Simulation summary

At the PBEsol level, InCu2Bi (Pm) (at 8 GPa) shows a lowest optical phonon at the zone centre (negative if imaginary) of 83.03 cm⁻¹.